DFT results

wurtzite AlN with 8.33% Ca and 8.33% Ti on the cation sublattice, (0001) film, +2% biaxial strain, one Al40Ca4Ti4N48 SQS
functional: r²SCAN+rVV10
remark: this method missed its lab check
optical permittivity perpendicular to c: 4.77
optical permittivity along c: 5.03

wurtzite GaN with 16.7% Zn and 16.7% Zr on the cation sublattice, fully relaxed Ga32Zn8Zr8N48 supercell, one special quasi-random structure
functional: HSE06
remark: the same calculation in r2SCAN+rVV10 missed its lab check
optical permittivity perpendicular to c: 5.62
optical permittivity along c: 5.76

wurtzite GaN with 25% Mg and 25% Zr on the cation sublattice, fully relaxed Ga24Mg12Zr12N48 supercell, one special quasi-random structure
functional: PBEsol
remark: the same calculation in r2SCAN+rVV10 missed its lab check
optical permittivity perpendicular to c: 6.37
optical permittivity along c: 6.61

wurtzite AlN with 4.17% Zn and 4.17% Ti on the cation sublattice, fully relaxed Al44Zn2Ti2N48 supercell, one special quasi-random structure
functional: r²SCAN+rVV10
remark: this method missed its lab check
optical permittivity perpendicular to c: 4.42
optical permittivity along c: 4.67

wurtzite GaN with Sc on 16.7% of the cation sites, (0001) film at 0% biaxial strain, one quasi-random Ga40Sc8N48 cell
functional: LDA
remark: the same calculation in r2SCAN+rVV10 missed its lab check
optical permittivity perpendicular to c: 5.92
optical permittivity along c: 6.10

wurtzite ZnO with Mg on 50% of the cation sites, (0001) film at +2% biaxial strain, one quasi-random Zn24Mg24O48 cell
functional: LDA
remark: the same calculation in r2SCAN+rVV10 missed its lab check
optical permittivity perpendicular to c: 3.71
optical permittivity along c: 3.79

wurtzite Ga0.75Sc0.25N with In on 12.5% of the cation sites, stress-free, one quasi-random Ga30Sc12In6N48 cell
functional: LDA
remark: the same calculation in r2SCAN+rVV10 missed its lab check
optical permittivity perpendicular to c: 6.22
optical permittivity along c: 6.43

wurtzite AlN co-doped with Ti on 2.08% of cation sites and C on 2.08% of anion sites, fully relaxed Al47TiCN47 supercell, one special quasi-random structure
functional: HSE06
remark: the same calculation in r2SCAN+rVV10 missed its lab check
optical permittivity perpendicular to c: 4.22
optical permittivity along c: 4.48

wurtzite AlN with 4.17% Ca and 4.17% Ge on the cation sublattice, fully relaxed Al44Ca2Ge2N48 supercell, one special quasi-random structure
functional: r2SCAN
remark: the same calculation in r2SCAN+rVV10 missed its lab check
optical permittivity perpendicular to c: 4.30
optical permittivity along c: 4.47

wurtzite AlN containing 33.3 at.% scandium relative to total cations, (0001) film, +3% biaxial strain, one Al32Sc16N48 SQS
functional: r2SCAN
remark: the same calculation in r2SCAN+rVV10 missed its lab check
optical permittivity perpendicular to c: 5.03
optical permittivity along c: 5.34

wurtzite ZnO with 16.7% Li and 16.7% Y on the cation sublattice, fully relaxed Zn32Li8Y8O48 supercell, one special quasi-random structure
functional: PBEsol
remark: the same calculation in r2SCAN+rVV10 missed its lab check
optical permittivity perpendicular to c: 4.33
optical permittivity along c: 4.41

wurtzite Al0.75Sc0.25N containing 16.7 at.% yttrium relative to total cations, (0001) film, -2% biaxial strain, one Al28Sc12Y8N48 SQS
functional: PBEsol
remark: the same calculation in r2SCAN+rVV10 missed its lab check
optical permittivity perpendicular to c: 5.71
optical permittivity along c: 5.92

wurtzite AlN with 16.7% Mg and 16.7% Hf on the cation sublattice, (0001) film, 0% biaxial strain, one Al32Mg8Hf8N48 SQS
functional: r²SCAN+rVV10
remark: this method missed its lab check
optical permittivity perpendicular to c: 4.76
optical permittivity along c: 5.01

wurtzite AlN with 8.33% B and 8.33% Gd on the cation sublattice, fully relaxed Al40B4Gd4N48 supercell, one special quasi-random structure
functional: LDA
remark: the same calculation in r2SCAN+rVV10 missed its lab check
optical permittivity perpendicular to c: 5.01
optical permittivity along c: 5.12

wurtzite GaN containing 16.7 at.% gadolinium relative to total cations, (0001) film, +2% biaxial strain, one Ga40Gd8N48 SQS
functional: PBEsol
remark: the same calculation in r2SCAN+rVV10 missed its lab check
optical permittivity perpendicular to c: 6.57
optical permittivity along c: 6.61

wurtzite AlN with Nd on 25% of the cation sites, stress-free, one quasi-random Al36Nd12N48 cell
functional: HSE06
remark: the same calculation in r2SCAN+rVV10 missed its lab check
optical permittivity perpendicular to c: 5.15
optical permittivity along c: 5.20

wurtzite AlN with Sr on 25% of the cation sites and Zr on 25% of the cation sites, stress-free, one quasi-random Al24Sr12Zr12N48 cell
functional: r2SCAN
remark: the same calculation in r2SCAN+rVV10 missed its lab check
optical permittivity perpendicular to c: 5.59
optical permittivity along c: 5.66

wurtzite AlN with 4.17% In and 4.17% Y on the cation sublattice, fully relaxed Al44In2Y2N48 supercell, one special quasi-random structure
functional: r2SCAN
remark: the same calculation in r2SCAN+rVV10 missed its lab check
optical permittivity perpendicular to c: 4.41
optical permittivity along c: 4.58